Calculated properties

PBEsol at r²SCAN's lattice predicts that the tin-phosphorus pair (Sn_In–P_In) in indium phosphide (charge +1, Cs symmetry, local vibrational mode: the highest of 11) has a harmonic wavenumber for a supercell of 64 lattice sites with single-k-point sampling of 388 cm^-1.
r²SCAN on r²SCAN+rVV10 geometries gives an O atom (in C5H7O2; bonded to C, and to Zn of the surface; accepting an H bond from O) of reacted acetylacetone (enol) (split into C5H7O2 (on Zn) and H (on O)) on ZnO(10-10) (wurtzite), fluorinated, 11.9 F per square nanometre (adsorbate coverage of 0.75 per nm²) (remark: the surface is metastable, as it has a lower form; other products may be lower) a net Bader charge of the oxygen atom in the ground state of -1.25 e, a Bader charge on O in the core-hole state, including the charge of the hole of -0.75 e and a Bader electron gain ΔN of the adsorbate in response to core ionization (overestimates the transferred charge) of 0.22.
PBEsol on HSE06 geometries gives a rhodium dopant on a zirconium site in monoclinic zirconia (charge 0, spin 1/2, about C1 symmetry, nucleus: Zr with 7 O at 2.07 to 2.27 Å, 3.61 Å from the atom with the most spin) (remark: not checked against measurements) a CQ(⁹¹Zr) of -20.5 MHz.
HISS gives the tin-aluminum pair (Sn_Si–Al_Si) in α-quartz silica (spin state with total moment 1 μB for defect charge 0 and 0 μB for defect charge -1) (remark: the pair isn't bound at some charges) a mass-weighted structural difference ΔQ = (Σ mi ΔR_i²)^½ between charge states 0 and -1 of 2.93 amu^½ Å and a peak atomic displacement for the 0/-1 charge-state pair of 0.19 Å.